Simulation summary

Compound, Space group, Case, Theory, Remark, Result
SrLaCuTe₃, Cmcm, "Mg replacing Cu, on 1 of 6 sublattice sites", DFT (LDA), doubtful: it includes the strain energy of another functional's geometry, substitutional energy -0.52 eV
Gd₂O₂Te (101) surface, I4/mmm, 3.7-Å-thick slab, DFT-PBEsol, -, electron affinity 2.33 eV
MgZr₃Pt₂PdAl₂ (010) surface, Amm2, 18.6-Å-thick slab, DFT-PBEsol, -, density of states within about 0.2 eV of the Fermi energy 0.701 states/eV per atom
ordered CsBr₀.₆I₀.₄, C2/m, "neutral F interstitial defect, 30 atoms per supercell", HISS, "doubtful: the k-mesh, or the interpolation on it, may be too coarse", calculated max. energy gap near EF 5.170 eV
YLuNb₂O₈, P2, "neutral Nb vacancy defect (site 2 of 2), 24 atoms per supercell", DFT-PBEsol, -, calculated max. energy gap near EF 2.463 eV; calculated energy gap between occupied and unoccupied states 0.030 eV
α-Ti, -, "substitutional Au, on 1 of 36 sublattice sites", BEEF-vdW, -, substitutional energy -0.59 eV
Ca₃PdIn₃Ge₂, P31m, "neutral In vacancy defect, 27-atom simulation cell, with respect to the elemental phases", DFT (LDA), doubtful: it includes the strain energy of another functional's geometry, ΔEf 1.81 eV
Hf₂GeN, P6₃/mmc, -, DFT-PBEsol, -, density of states within about 0.2 eV of the Fermi energy 0.344 states/eV per atom
HfZrNb2Sn2, I4mm, -, PET-OMat-S (machine-learned potential), -, G_Hill 37.55 GPa; VRH Young's modulus 102.2 GPa; C11 141.4 GPa; C12 123.2 GPa; C13 89.04 GPa; C33 229.7 GPa
A15 V3Sb, Pm-3n, "Ga substituting for Sb, 1 in 8", rev-vdW-DF2, doubtful: it includes the strain energy of another functional's geometry, substitutional energy -0.09 eV
AuBiAs, P2₁3, "neutral Au antisite on the Bi site, 24 atoms per supercell", DFT-PBEsol, -, density of states within about 0.4 eV of the Fermi energy 0.453 states/eV per atom
Ti₂Ta₂Ru₃Cu (112̄0) surface, R3m, 4.4-Å-thick slab, DFT-r2SCAN, -, calculated Eg 0.00 eV
MgSn₃, I4/mmm, "neutral Sn vacancy defect (site 2 of 2), in the magnesium-rich limit, using a cell of 32 atoms", DFT-r2SCAN, -, ΔEf 0.14 eV
Rb₂PbGe₂Se₄, C2/m, -, rMS-RPBEl, doubtful: it includes the strain energy of another functional's geometry, heat of formation -0.59 eV atom⁻¹
CdZn₃Sn₂O₈, R3̄m, "neutral Cd antisite on the Sn site, 28 atoms per supercell", DD-PBE0, -, calculated energy gap between occupied and unoccupied states 1.089 eV; net spin magnetic moment per cell 2 μ_B; max. atomic spin moment ms 0.426 μ_B
Co₂Pt₃, I4/mmm, -, MACE-MPA-0 (machine-learned potential), -, volume per atom 14.0 Å³ per atom